{"compound": "GaAs (F-43m) with 6.25% of the As atoms replaced by Si (1.4×10²¹ cm⁻³)", "system": "neutral dopants in a periodic supercell, undoped r2SCAN lattice parameters, without SOC", "method": "TASK on r2SCAN geometries", "remark": "not checked against measurements", "relative band velocity at EF (doped/undoped, with the dopant-array band-folding correction)": 1.02, "Bloch character of the unfolded band at the Fermi energy [%]": 83, "contribution of silicon orbitals to the band on the Fermi surface (FS) [%]": 7.9, "Fermi-surface band character from the original atom on the dopant site, before substitution [%]": 4.5}
{"compound": "Si:Tl (Fd-3m, [Tl] = 7.7×10²⁰ cm⁻³, 1.56% of Si sites)", "system": "periodic array of neutral dopants, at the undoped r2SCAN lattice, no spin-orbit coupling", "method": "TASK on r2SCAN geometries", "remark": "not checked against measurements; the mass is rough, as the band is strongly mixed", "relative band velocity at EF (doped/undoped, with the dopant-array band-folding correction)": 0.96}
{"compound": "2H polytype of WSe₂ (P63/mmc) with niobium replacing 12.5% of the tungsten (2.0×10²¹ dopant atoms per cm³)", "system": "layered bulk, neutral dopants in a periodic supercell, undoped r2SCAN+rVV10 lattice parameters, without SOC", "method": "LAK on r2SCAN+rVV10 geometries", "remark": "not checked against measurements", "relative band velocity at EF (doped/undoped, with the dopant-array band-folding correction)": 0.95, "Bloch character of the unfolded band at the Fermi energy [%]": 91, "contribution of niobium orbitals to the band on the Fermi surface (FS) [%]": 13, "Fermi-surface band character from the original atom on the dopant site, before substitution [%]": 9.4}
{"compound": "Mo-substituted ZnO (P63mc, Zn-site dopant fraction 2.78%, dopant concentration 1.2×10²¹ cm⁻³)", "system": "periodic impurity array (q = 0), undoped r2SCAN latt. params., site sym. 3m, w/o SOC", "method": "HSE06 on r2SCAN geometries", "remark": "not checked against measurements", "relative band velocity at EF (doped/undoped, with the dopant-array band-folding correction)": 0.98, "Bloch character of the unfolded band at the Fermi energy [%]": 93, "contribution of molybdenum orbitals to the band on the Fermi surface (FS) [%]": 2.8, "Fermi-surface band character from the original atom on the dopant site, before substitution [%]": 1.2}
{"compound": "As-substituted 2H-WS₂ (P63/mmc, 1.56% of S replaced, N_As = 5.7×10²⁰ cm⁻³)", "system": "layered bulk, neutral dopants in a periodic supercell, undoped r2SCAN+rVV10 lattice parameters, without SOC", "method": "HSE06 on r2SCAN+rVV10 geometries", "remark": "not checked against measurements", "relative band velocity at EF (doped/undoped, with the dopant-array band-folding correction)": 0.99, "Bloch character of the unfolded band at the Fermi energy [%]": 87, "contribution of arsenic orbitals to the band on the Fermi surface (FS) [%]": 3.2, "Fermi-surface band character from the original atom on the dopant site, before substitution [%]": 0.5}
{"compound": "SiGe:Al (F-43m, N_Al = 7.3×10²⁰ cm⁻³, 3.12% of Ge sites)", "system": "periodically doped ordered alloy, neutral impurities, r2SCAN cell parameters from before doping, excluding SOC", "method": "HSE06 on r2SCAN geometries", "remark": "not checked against measurements", "relative band velocity at EF (doped/undoped, with the dopant-array band-folding correction)": 0.99, "Bloch character of the unfolded band at the Fermi energy [%]": 93, "contribution of aluminum orbitals to the band on the Fermi surface (FS) [%]": 2.6, "Fermi-surface band character from the original atom on the dopant site, before substitution [%]": 1.9}
{"compound": "P63mc 4H-SiC with 2.08% In occupancy of the C sublattice (1.0×10²¹ cm⁻³)", "system": "neutral dopants periodically arranged on hexagonal sites (4 Si neighbors, symmetry 3m), undoped lattice constants from r2SCAN, SOC omitted", "method": "DFT-r2SCAN", "remark": "not checked against measurements; another form is close in energy, and other methods may prefer it", "band velocity relative to the undoped band's (corrected for the array's band folding, valence band, at the level that one hole per dopant would reach)": 0.82, "percentage of spectral weight left in the unfolded valence band at the level reached if each dopant contributed one hole [%]": 77, "share of the band on In (valence band, at the level that one hole per dopant would reach) [%]": 0.8, "share of the band on the replaced atom before doping (valence band, at the level that one hole per dopant would reach) [%]": 1.6}
{"compound": "2H polytype of MoS₂ (P63/mmc) with niobium replacing 12.5% of the molybdenum (2.3×10²¹ dopant atoms per cm³)", "system": "layered bulk, neutral dopants in a periodic supercell, undoped r2SCAN+rVV10 lattice parameters, without SOC", "method": "LAK on r2SCAN+rVV10 geometries", "remark": "not checked against measurements; the band is ill-defined at some k-points", "relative band velocity at EF (doped/undoped, with the dopant-array band-folding correction)": 1.04, "Bloch character of the unfolded band at the Fermi energy [%]": 81, "contribution of niobium orbitals to the band on the Fermi surface (FS) [%]": 3.8, "Fermi-surface band character from the original atom on the dopant site, before substitution [%]": 7.9}
{"compound": "3C-SiC (F-43m) with As on 0.926% of the C sites (4.5×10²⁰ cm⁻³)", "system": "periodic array of neutral dopants, at the undoped r2SCAN lattice, no spin-orbit coupling", "method": "DFT-r2SCAN", "remark": "not checked against measurements", "relative band velocity at EF (doped/undoped, with the dopant-array band-folding correction)": 1, "Bloch character of the unfolded band at the Fermi energy [%]": 90, "contribution of arsenic orbitals to the band on the Fermi surface (FS) [%]": 1.4, "Fermi-surface band character from the original atom on the dopant site, before substitution [%]": 0.3}
{"compound": "SiGe (F-43m) with Sn on 3.7% of the Si sites (8.7×10²⁰ cm⁻³)", "system": "ordered alloy, periodic array of neutral dopants, at the undoped r2SCAN lattice, no spin-orbit coupling", "method": "LAK on r2SCAN geometries", "remark": "not checked against measurements", "ratio of doped to pristine conduction band velocity where EF would lie with one electron per dopant, corrected for the array's zone folding": 1, "unfolded conduction band (CB) weight at the Fermi level for an electron density equal to the dopant density [%]": 99, "Sn contribution to the conduction band at the energy reached by filling it with one electron per dopant [%]": 1.8, "projection of the pristine host conduction band onto the atom the dopant replaces, at the Fermi energy assuming one electron per dopant [%]": 1.7}
{"compound": "Zr-substituted R3m InGaZnO₄ (Ga-site fraction 4%, dopant density 4.9×10²⁰ cm⁻³)", "system": "Ga and Zn ordered into separate layers, periodic impurities in the neutral charge state, lattice vectors from r2SCAN before doping, SOC off", "method": "TASK on r2SCAN geometries", "remark": "not checked against measurements", "relative band velocity at EF (doped/undoped, with the dopant-array band-folding correction)": 0.99, "Bloch character of the unfolded band at the Fermi energy [%]": 99, "contribution of zirconium orbitals to the band on the Fermi surface (FS) [%]": 0.3, "Fermi-surface band character from the original atom on the dopant site, before substitution [%]": 0.8}
{"compound": "tetragonal SnO₂ (P42/mnm) with 3.12% of the O atoms replaced by F (1.7×10²¹ cm⁻³)", "system": "neutral dopants in a periodic supercell, undoped r2SCAN lattice parameters, without SOC", "method": "TASK on r2SCAN geometries", "remark": "not checked against measurements", "relative band velocity at EF (doped/undoped, with the dopant-array band-folding correction)": 1, "Bloch character of the unfolded band at the Fermi energy [%]": 98, "contribution of fluorine orbitals to the band on the Fermi surface (FS) [%]": 1.0, "Fermi-surface band character from the original atom on the dopant site, before substitution [%]": 1.5}